When Si-O bond breaking by H2PO4⁻(aq) in SiO2 modeled as a Si(OSiH3)F2-OSiH3 cluster (3 additional explicit water molecules, 1 M etchant, associative pathway, not the lowest path found) is calculated with PBE0-D3(BJ)/SMD//B3LYP-D4 (remark: this method missed its lab check), the Gibbs energy barrier at 25 °C (largest rise from the reactants or any minimum reached first) is 43.3 kJ/mol.
We ran ωB97M-V/C-PCM//B3LYP-D4 on the aqueous-phase reaction of HF, aided by H3O⁺, with the silicon nitride model compound SiF3-NHSiH3 to break the Si–N bond (associative route in 1 M pre-associated etchant with 3 extra explicit solvent waters) (remark: this method missed its lab check; rough, as its top isn't a saddle; ωB97M-V's Si-N barriers are far below those from measured etch rates) and found that its Gibbs energy barrier at 25 °C (largest rise from the reactants or any minimum reached first, even off the path) is 51.9 kJ/mol and its log10 of the Eyring rate per bond in s⁻¹ (25 °C, 1 mol/L of preassociated etchant) is 3.7.
We ran ωB97M-V/SMD//B3LYP-D4 on the aqueous cleavage of the Si-N bond of Si(NH2)2F-NH2 (a cluster model of silicon nitride) by F⁻ (3 further explicit waters, etchant at 1 mol/L, associative path) (remark: this method missed its lab check; ωB97M-V's Si-N barriers are far below those from measured etch rates) and found that its Gibbs energy barrier at 25 °C (largest rise from the reactants or any minimum reached first) is 80.7 kJ/mol and its log10 of the Eyring rate per bond in s⁻¹ (25 °C, 1 mol/L of etchant) is -1.3.
When the aqueous cleavage of the Si-Si bond of SiH3-SiH3 (a cluster model of silicon) by H2F3⁻ (3 further explicit waters, etchant at 1 mol/L, associative path) is calculated with ωB97M-V/SMD//B3LYP-D4 (remark: this method missed its lab check), the Gibbs energy barrier at 25 °C (largest rise from the reactants or any minimum reached first) is 89.8 kJ/mol, the log10 of the Eyring rate per bond in s⁻¹ (25 °C, 1 mol/L of etchant) is -2.9 and the log10 of the second-order Eyring rate constant per bond in L mol⁻¹ s⁻¹ (25 °C, dilute limit) is -2.9.
When the aqueous cleavage of the Si-Ge bond of SiH(GeH3)(SiH3)-GeH3 (a cluster model of SiGe) by F⁻ (3 further explicit waters, etchant at 1 mol/L, an alternative to the lowest path found, associative path) is calculated with ωB97M-V/C-PCM//B3LYP-D4 (remark: this method missed its lab check; rough, as a constrained structure stands in for a saddle; ωB97M-V's barriers for Ge and SiGe are far above those from measured etch rates), the Gibbs energy barrier at 25 °C (largest rise from the reactants or any minimum reached first) is 83.4 kJ/mol.
When H2SO4-assisted hydrolysis of the Si–N bond in the silicon nitride cluster model Si(NHSiH3)2F-NHSiH3 in aqueous solution (explicit solvation by 3 extra waters, 1 molar etchant in preassociated form, associative channel, distinct from the lowest channel identified) is calculated with PBE0-D3(BJ)/SMD//B3LYP-D4 (remark: this method missed its lab check; rough, as a constrained structure stands in for a saddle; ωB97M-V's Si-N barriers are far below those from measured etch rates), the Gibbs energy barrier at 25 °C (largest rise from the reactants or any minimum reached first) is 68.6 kJ/mol.
We ran r2SCAN-D4/SMD//B3LYP-D4 on the aqueous cleavage of the Hf-O bond of Hf(OH)3-OTi(OH)3 (a cluster model of doped or mixed HfO2) by acid hydrolysis with H3O⁺ (3 more waters included explicitly, 1 mol dm⁻³ etchant, proceeds by hydrolysis) (remark: this method missed its lab check; the metal has fewer neighbors than in many solids, so may react far more easily than its film; the metal may hold too few waters; ωB97M-V's barriers on metals are below measured ones; forms with a further bridge, which can be much lower, were left out) and found that its Gibbs energy barrier at 25 °C (largest rise from the reactants or any minimum reached first) is 69.6 kJ/mol and its log10 of the Eyring rate per bond in s⁻¹ (25 °C, 1 mol/L of etchant) is 0.6.
We ran ωB97M-V/SMD//B3LYP-D4 on the aqueous cleavage of the Si-O bond of Si(CH2SiH3)(OH)2-OSiH3 (a cluster model of a low-k film or a silane's monolayer) by HF (3 additional explicit water molecules, 1 M etchant, associative pathway, not the lowest path found) (remark: this method missed its lab check) and found that its Gibbs energy barrier at 25 °C (largest rise from the reactants or any minimum reached first) is 67.1 kJ/mol.